DFT results

Compound  Space group  System  Theory  Result
ordered Ba0.5Ca0.5Pb2  Pnma, No. 62  -  r2SCAN+SOC  density of states within about 0.4 eV of the Fermi level 0.469 states/eV per atom
TiCuAl intermetallic  I4mm, No. 107  Au_Cu, 1 in 9  HSE06  density of states within about 0.4 eV of the Fermi level 0.456 states/eV per atom
FeNi6 intermetallic  I4/mmm, No. 139  Li_Ni (site 3 of 3), 8.33% Li  PBEsol  density of states within about 0.4 eV of the Fermi level 1.261 states/eV per atom; spin polarisation near the Fermi level -49.20 %; net spin moment of the cell 11.55 μB; largest spin moment on one atom 2.603 μB
Y2Ir3AuSi4 (yttrium iridium gold silicide)  C222, No. 21  -  r²SCAN  density of states within about 0.4 eV of the Fermi level 0.474 states/eV per atom
Sr2InAs2 (strontium indium arsenide)  Cc, No. 9  neutral v_In, 30-atom cell  r²SCAN  density of states within about 0.4 eV of the Fermi level 0.169 states/eV per atom
CaPdSi (calcium palladium silicide)  P21/c, No. 14  In_Pd, 1 in 8  PBEsol  density of states within about 0.4 eV of the Fermi level 0.389 states/eV per atom
YPd4Al3 intermetallic  R-3m, No. 166  Ge_Al (7-fold site), 1 in 12  HSE06  density of states within about 0.4 eV of the Fermi level 0.332 states/eV per atom
Sc6Se2S3  C2/m  -  HISS  density of states within about 0.4 eV of the Fermi level 0.387 states/eV per atom